Rb2PbSn2S4 (C2/m)
functional: hybrid DFT (HSE06)
calculated minimum direct band gap: 1.40 eV
calculated energy gap including spin-orbit interaction: 1.24 eV
calculated SOC-corrected minimum direct gap: 1.30 eV

CoFr$_2$Se$_2$ (Ibam, orthorhombic)
functional: hybrid DFT (HSE06)
calculated minimum direct band gap: 2.94 eV
calculated energy gap including spin-orbit interaction: 2.78 eV

Cu$_4$BaS$_3$ (Cmcm, orthorhombic)
functional: hybrid DFT (HSE06)
calculated minimum direct band gap: 1.19 eV
calculated energy gap including spin-orbit interaction: 0.88 eV

FeK$_2$IO$_6$ (Fm-3m, cubic)
functional: DFT (r2SCAN)
calculated minimum direct band gap: 1.40 eV
calculated energy gap including spin-orbit interaction: 1.15 eV

C7H17NaO10 (P21)
functional: hybrid DFT (HSE06)
calculated minimum direct band gap: 6.53 eV
calculated energy gap including spin-orbit interaction: 6.53 eV

AlMnTlF$_6$ (Imma, orthorhombic)
functional: hybrid DFT (HSE06)
calculated minimum direct band gap: 4.71 eV
calculated energy gap including spin-orbit interaction: 4.31 eV

Rb3Pa2PuO9 (P-3m1)
functional: hybrid DFT (HSE06)
calculated minimum direct band gap: 2.88 eV

Y2MgIrO6 (R3)
functional: hybrid DFT (HSE06)
calculated minimum direct band gap: 1.54 eV

dicalcium diborate (P2$_1$/c, monoclinic)
functional: hybrid DFT (HSE06)
calculated minimum direct band gap: 6.61 eV
calculated energy gap including spin-orbit interaction: 6.61 eV

LaV3O9 (P21/m)
functional: GW (G₀W₀@r2SCAN)
calculated minimum direct band gap: 4.71 eV
renormalisation factor Z at the valence-band maximum: 0.73
Z factor at the conduction band edge: 0.73
calculated energy gap including spin-orbit interaction: 4.68 eV
calculated SOC-corrected minimum direct gap: 4.71 eV

PuCoTlS$_3$ (P2$_1$/m, monoclinic)
functional: hybrid DFT (HSE06)
calculated minimum direct band gap: 1.56 eV

ZnTa2(P2O7)3 (P21/c)
functional: DFT (r2SCAN)
calculated minimum direct band gap: 3.87 eV
calculated energy gap including spin-orbit interaction: 3.76 eV

EuSi(PO4)2 (C2/m)
functional: hybrid DFT (HSE06)
calculated minimum direct band gap: 3.82 eV

Mg2RhH5 (P4/nmm)
functional: hybrid DFT (HSE06)
calculated minimum direct band gap: 2.52 eV
calculated energy gap including spin-orbit interaction: 1.29 eV

C11H19ClN2Pd (P-1)
functional: hybrid DFT (HSE06)
calculated minimum direct band gap: 3.89 eV
calculated energy gap including spin-orbit interaction: 3.73 eV

TlCeS2 (R-3m)
functional: hybrid DFT (HSE06)
calculated minimum direct band gap: 3.21 eV

SrK$_4$Cl$_6$ (R-3c, rhombohedral)
functional: hybrid DFT (HSE06)
calculated minimum direct band gap: 6.49 eV
calculated energy gap including spin-orbit interaction: 6.45 eV

V$_2$NbTlO$_8$ (Pnma, orthorhombic)
functional: hybrid DFT (HSE06)
calculated minimum direct band gap: 3.62 eV
calculated energy gap including spin-orbit interaction: 3.62 eV
calculated SOC-corrected minimum direct gap: 3.62 eV

PaMnYO$_6$ (P312, trigonal)
functional: hybrid DFT (HSE06)
calculated minimum direct band gap: 3.29 eV
calculated energy gap including spin-orbit interaction: 3.18 eV

iron thiochromite (C2/m, monoclinic)
functional: hybrid DFT (HSE06)
calculated minimum direct band gap: 1.94 eV

PaYBa$_2$O$_6$ (C2/m, monoclinic)
functional: hybrid DFT (HSE06)
calculated minimum direct band gap: 5.51 eV
calculated energy gap including spin-orbit interaction: 5.20 eV
calculated SOC-corrected minimum direct gap: 5.27 eV

Bi2TeI (R-3m)
functional: hybrid DFT (HSE06)
calculated minimum direct band gap: 0.27 eV
calculated energy gap including spin-orbit interaction: 0.00 eV

Bi2Po2Se (R-3m)
functional: hybrid DFT (HSE06)
calculated minimum direct band gap: 0.25 eV
calculated energy gap including spin-orbit interaction: 0.00 eV

BeCsAs (C2/m, monoclinic)
functional: hybrid DFT (HSE06)
calculated minimum direct band gap: 2.40 eV
calculated energy gap including spin-orbit interaction: 2.15 eV